When Cs₃TlK₄S₄ (space group Pm) is calculated with TASK (remark: doubtful), the hole mass (harmonic mean over directions) is 6.387 m_e.